* Nb1 Ru2 Ta1 [No. 123], biaxial ε_∥ = +1.6%, (001) plane: GGA-PBEsol lattice parameter a 3.080 Å, c lattice constant 6.647 Å, density 12.54 g/cm3, average nearest-neighbor distance 2.707 Å, shortest bond length from Ru to its first coordination sphere 2.674 Å, first-shell Ru bond distance (max.) 3.103 Å